Calculated properties

compound  symmetry  system  theory  remark  result
hydrogenated amorphous silicon carbide (SiC:H) with 42% H (modelled as Si40C44H60)  -  reaction Si-C + HBr → Si-Br + H-C of one molecule with one Si-C bond, at one 1.89 Å bond picked for a low product, with the attacked Si bonded to 4 C, and the leaving C to 1 H and 3 Si at angles of 84°, 113° and 116° to the bond  r2SCAN+rVV10  the glass is a bond-switching model  ZPE correction to the energy of the unreacted molecule next to the bond (relative to the free gas and bare glass) 0.05 eV; transition-state ΔZPE with respect to the free molecule and the bare glass -0.04 eV; ΔZPE of reaction (vs. free molecule + bare glass) 0.16 eV
Se-doped AlN (P63mc, 2.78% of N sites substituted, 1.3×10²¹ cm⁻³)  -  periodic array of neutral dopants, at the undoped r2SCAN lattice, site symmetry m, no spin-orbit coupling  r2SCAN  not checked against measurements  computed average majority-spin in-gap impurity band energy relative to the VBM 3.80 eV; computed bottom of the majority-spin impurity band in the band gap, measured from the valence band maximum 3.64 eV; computed top of the spin-up (majority) in-gap impurity band, referenced to the valence band top 3.88 eV; fractional occupation of the majority-spin impurity band in the band gap 100 %; Se-projected weight of the in-gap impurity band (majority spin) 0.0 %; degree of localisation of the majority-spin in-gap impurity band on the atoms neighbouring Se 22 %
gaseous SnHBr2  -  name: dibromohydridotin  G0W0@ωB97X-D3(BJ)//ωB97X-D3(BJ)  not checked against measurements  EB of occupied level 7 (numbered from the HOMO, degenerate levels grouped) 12.4 eV; EB of occupied level 8 (numbered from the HOMO, degenerate levels grouped) 12.5 eV; EB of occupied level 9 (numbered from the HOMO, degenerate levels grouped) 12.9 eV; EB of occupied level 10 (numbered from the HOMO, degenerate levels grouped) 16.2 eV; EB of occupied level 11 (numbered from the HOMO, degenerate levels grouped) 16.8 eV; EB of occupied level 12 (numbered from the HOMO, degenerate levels grouped) 24.0 eV
RuSi  Pm-3m, No. 221  Ga diffusion via vacancies, on Si's site, paired with a vacancy of Si  r2SCAN  this method missed its lab check; may not be converged with the cell's size  activation energy of diffusion at a fixed vacancy concentration 2.03 eV